Calculations on the (110) face of MgHfZrPd in #99 (d_slab = 13.8 Å) with r2SCAN yield a surface energy per unit area of 1.7 J/m2.

With HSE06, we obtain for the (10-11) face of Ti6Ni7 in #166 (d_slab = 12.1 Å) (remark: doubtful: it includes the strain energy of another functional's geometry) a surface energy per unit area of 2.5 J/m2.

With SG4, we obtain for the (10-11) face of ScTi3In3 in #176 (d_slab = 7.8 Å) (remark: doubtful: it includes the strain energy of another functional's geometry) a surface energy per unit area of 1.6 J/m2.

With r2SCAN, we obtain for the (101) face of Ti3Ni2 in #123 (d_slab = 8.7 Å) a surface energy per unit area of 2.2 J/m2.

Calculations on the (110) face of TiNb2Cu in #99 (d_slab = 9.2 Å) with BEEF-vdW (remark: doubtful: it includes the strain energy of another functional's geometry) yield a surface energy per unit area of 2.0 J/m2.

With HSE03, we obtain for the (100) face of V3PtN in #12 (d_slab = 13.2 Å) (remark: doubtful: it includes the strain energy of another functional's geometry) a surface energy per unit area of 2.7 J/m2.

With r2SCAN, we obtain for the (11-20) face of PtAg2Cu3 in #160 (d_slab = 5.4 Å) a surface energy per unit area of 1.5 J/m2.

With PBEsol, we obtain for the (110) surface of Hf5Te4 in I4/m (15.0 Å film) a surface energy per unit area of 0.6 J/m2.

With PET-OMat-S (machine-learned potential), we obtain for the (10-11) face of HfCo6Si6 in #191 (d_slab = 11.0 Å) a surface energy per unit area of 2.0 J/m2.

With r2SCAN, we obtain for the (10-11) face of Au2AgSn4 in #166 (d_slab = 3.9 Å) a surface energy per unit area of 0.4 J/m2.

Calculations on the (010) face of LiFeAl2O6 in #12 (d_slab = 4.2 Å) with HSE06 (remark: not the ground state) yield a surface energy per unit area of 1.6 J/m2.

Calculations on the (11-20) surface of HfTaCN in R-3m (4.8 Å film) with PBEsol yield a surface energy per unit area of 3.3 J/m2.

Calculations on the (11-20) face of HCoOCl in #186 (d_slab = 8.2 Å) with HISS (remark: doubtful: it includes the strain energy of another functional's geometry) yield a surface energy per unit area of 0.3 J/m2.

Calculations on the (10-10) face of Mg3Y2Au4 in #164 (d_slab = 16.4 Å) with HSE06 (remark: doubtful: it includes the strain energy of another functional's geometry) yield a surface energy per unit area of 1.0 J/m2.

Calculations on the (10-10) face of Y2PdAs2 in #186 (d_slab = 11.0 Å) with r2SCAN yield a surface energy per unit area of 1.5 J/m2.

With PBEsol, we obtain for the (100) surface of La2Ru2Ga2C in C2/m (12.9 Å film) a surface energy per unit area of 1.8 J/m2.

With HISS, we obtain for the (10-10) face of Ca2Cu3Ga in #194 (d_slab = 13.8 Å) (remark: doubtful: it includes the strain energy of another functional's geometry) a surface energy per unit area of 0.7 J/m2.

Calculations on the (100) face of CaMnF6 in #12 (d_slab = 11.7 Å) with optPBE-vdW (remark: doubtful: it includes the strain energy of another functional's geometry) yield a surface energy per unit area of 0.4 J/m2.

With PET-OMAD-S (machine-learned potential), we obtain for the (110) face of Zr2TaRh in #123 (d_slab = 7.0 Å) a surface energy per unit area of 1.8 J/m2.

Calculations on the (001) face of Nb2WMo8 in #12 (d_slab = 20.4 Å) with r2SCAN+rVV10 yield a surface energy per unit area of 3.7 J/m2.

Calculations on the (001) face of perovskite YbVO3 (d_slab = 7.8 Å) with PBEsol yield a surface energy per unit area of 1.3 J/m2.

Calculations on the (11-20) face of Sc2CuGa3 in #156 (d_slab = 6.3 Å) with r2SCAN yield a surface energy per unit area of 1.6 J/m2.

With r2SCAN+D3(BJ)-ATM, we obtain for the (11-20) face of Al3BN2P2 in #156 (d_slab = 6.6 Å) a surface energy per unit area of 0.8 J/m2.

With SCAN+rVV10, we obtain for the (001) surface of Ni4InSn6 in I-42m (14.1 Å film) (remark: doubtful: it includes the strain energy of another functional's geometry) a surface energy per unit area of 0.7 J/m2.